First-principles data

## Rh3Ni4, (001) film, about 12 Å thick ({100} on the underlying cubic axes), with Ru for the outermost Rh
r2SCAN results
remark: doubtful
E_vac − EF: 5.09 eV

## ordered PbS0.5Se0.5 (P4/nmm), neutral missing Se atom (VSe), 32-atom cell, from the pure elements
PET-OMat-S (machine-learned potential) results
E_form: 2.14 eV

## ZnIn2Se4 (P-42m)
vdW-DF-C09 results
elastic modulus C44: 29.01 GPa
Poisson's ratio νH in the Hill approximation: 0.300
longitudinal sound velocity vl (polycrystalline): 3.588 km s⁻¹
transverse elastic wave velocity in the polycrystal: 1.918 km s⁻¹
ΘD (elastic): 213.7 K

## MgAg2SnTe4 (I-42m)
HSE06 results
computed maximum gap around the Fermi energy: 0.908 eV
computed E_LUMO − E_HOMO: 0.908 eV

## TaWS2Se2 (P3m1)
vdW-DF-cx results
electronic DOS in a window of about ±0.4 eV centered on the Fermi energy: 0.362 states/eV per atom

## ordered In0.875Ga0.125Se, 2D sheet
r²SCAN+D3(BJ) results
remark: doubtful
ionization energy: 6.22 eV

## RbCrSe2 (11-20) (R3m), 7.6 Å film
HSE06 results
electron affinity: 2.86 eV

## tetragonal PbTiO3 (P4mm), Li substituting for Ti, 1 in 6
SCAN+rVV10 results
computed maximum gap around the Fermi energy: 1.191 eV
computed E_LUMO − E_HOMO: 0.000 eV

## Ga6PAs5 (100) (C2), 17.9 Å film
HSE06 results
ionization energy: 5.37 eV

## ZrWO4 (I4_1/amd), neutral Zr-on-W antisite defect (ZrW), 24-atom cell, from the pure elements
r²SCAN-L results
remark: doubtful: it includes the strain energy of another functional's geometry
E_form: -6.00 eV

## PdTl2F6 (110) (Fm-3m), 12.1 Å film
HSE03 results
electron affinity: 4.81 eV

## MgZnO2 (P4/nmm), (100) surface, 9.0 Å film
r²SCAN+rVV10 results
surface energy σ: 2.28 J/m2

## KTaO3 (Pm-3m), Rh substituting for Ta, 1 in 8
optB86b-vdW results
net magnetic moment of the simulation cell (spin only): 1.999 μB
largest local magnetic moment (spin contribution): 0.896 μB

## ZrCu5 (P6/mmm), Zr-site Mo (MoZr), 1 in 6
r2SCAN results
electronic DOS in a window of about ±0.4 eV centered on the Fermi energy: 0.661 states/eV per atom

## Hf3Co2NiSi3 (11-20) (P3m1), 5.9 Å film
BEEF-vdW results
remark: doubtful: it includes the strain energy of another functional's geometry
surface energy σ: 1.84 J/m2

## Hg4ZnSe2Te3 (Imm2), neutral Se interstitial, 30-atom cell
HSEsol results
computed maximum gap around the Fermi energy: 0.246 eV
computed E_LUMO − E_HOMO: 0.246 eV